Simulation summary

Rb₂Zn₃SiAs₄ (Ibam) | r2SCAN+rVV10 | magnetic moment 0.00 μB/atom
Hg5Cd2 (C2/m) | r2SCAN+rVV10 | magnetic moment 0.00 μB/atom
Rh13Cu3 (Amm2) | r2SCAN | magnetic moment 0.00 μB/atom
PbZrO₄ (P2/c) | r2SCAN | magnetic moment 0.00 μB/atom
GeTe₇S₈O₃₂ (P1) | HSE06 | magnetic moment 0.00 μB/atom
V₅Ge (P3̄c1) | r2SCAN | magnetic moment 0.00 μB/atom
Sc₂GeSe₄ (Fd3̄m) | HSEsol | magnetic moment 0.00 μB/atom
LaMg₄Al₂ (Cmmm) | r2SCAN | magnetic moment 0.00 μB/atom
K3Ge(OH)S3·H2O (P-1) | r2SCAN+rVV10 | magnetic moment 0.00 μB/atom
cubic barium tin oxide (Pm3̄m) | PBE0 | magnetic moment 0.00 μB/atom
MoBe₄Cd₃Sn₈P₁₆ (I4̄) | r2SCANh | magnetic moment 0.00 μB/atom
Ni₇Si₃ (C2/m) | revTPSS | magnetic moment 0.00 μB/atom
KAgZrS₃ (Cmcm) | r2SCAN | magnetic moment 0.00 μB/atom
RbCuF₅ (P4/mmm) | r2SCAN | magnetic moment 0.00 μB/atom
Zr₃Ga₃Al (C2/m) | r2SCAN | magnetic moment 0.00 μB/atom
FeNiP (P6̄2m) | r2SCAN | magnetic moment 0.00 μB/atom
Cu₂WO₄ (P1̄) | r2SCAN | magnetic moment 0.00 μB/atom
wurtzite-derived Mg₂SbN₃ | r2SCAN | magnetic moment 0.00 μB/atom
K₂Pb₂Ge₂O₇ (P3̄) | r2SCAN | magnetic moment 0.00 μB/atom
Ba₂ZnUO₆ (Fm3̄m) | r2SCAN | magnetic moment 0.00 μB/atom
BaW2O6 (Cmcm) | HSEsol | magnetic moment 0.00 μB/atom
Zr₆Cu₇Zn₁₆ (Fm3̄m) | r2SCAN | magnetic moment 0.00 μB/atom
Li5Sr3Cd2 (P4/mbm) | r2SCAN+rVV10 | magnetic moment 0.00 μB/atom
Ir₃Ge₄ (Pnma) | r2SCAN | magnetic moment 0.00 μB/atom